Hg2TeO4 (space group P2/c) / MACE-MPA-0+D3(BJ) (machine-learned potential) / formation enthalpy: -0.71 eV atom⁻¹
TiTaNi2Si4 (space group Pmm2) / SCAN+rVV10 / formation enthalpy: -0.38 eV atom⁻¹
HfMo2O8 (space group P-3m1), 2D form, 1 monolayer / DFT (LDA) (remark: doubtful: it includes the strain energy of another functional's geometry) / formation enthalpy: -2.60 eV atom⁻¹
ErHCl (space group R-3m), sheet, 1 layer / rVV10 / formation enthalpy: -1.59 eV atom⁻¹
C6Hf5Ta (space group C2/m) / DFT-PBEsol / formation enthalpy: -0.98 eV atom⁻¹
Co2Mo2Ru3 (space group P3m1) / DFT-PBEsol / formation enthalpy: 0.15 eV atom⁻¹
Ag2S5Sr2U (space group C2/m) / MACE-MPA-0 (machine-learned potential) / formation enthalpy: -1.31 eV atom⁻¹
Hf9Nb2O3Ta (space group P-3m1) / DFT-HSE06 (remark: doubtful: it includes the strain energy of another functional's geometry) / formation enthalpy: -1.08 eV atom⁻¹
Ni2S3Ta (space group P21/m) / PET-OMat-S (machine-learned potential) (remark: doubtful: it includes the strain energy of another functional's geometry) / formation enthalpy: -0.65 eV atom⁻¹
BaBiGePt2 (space group P21/m) / SCAN+rVV10 (remark: doubtful: it includes the strain energy of another functional's geometry) / formation enthalpy: -0.81 eV atom⁻¹
AsCsPS7V (space group P1) / DFT-r2SCAN / formation enthalpy: -0.70 eV atom⁻¹
Al2GaN5Sc2 (space group C2/m) / SCAN (remark: doubtful: it includes the strain energy of another functional's geometry) / formation enthalpy: -1.42 eV atom⁻¹
AsGa2In5Sb6 (space group Cm) / DFT (LDA) (remark: doubtful: it includes the strain energy of another functional's geometry) / formation enthalpy: -0.11 eV atom⁻¹
HInK (space group R-3m) / OFR2 (remark: doubtful: it includes the strain energy of another functional's geometry) / formation enthalpy: -0.23 eV atom⁻¹
In3Se2 (space group Fdd2) / DFT (LDA) (remark: doubtful: it includes the strain energy of another functional's geometry) / formation enthalpy: -0.32 eV atom⁻¹
Ca3AgGa3Sn2 (space group P-62m) / DFT-PBEsol / formation enthalpy: -0.51 eV atom⁻¹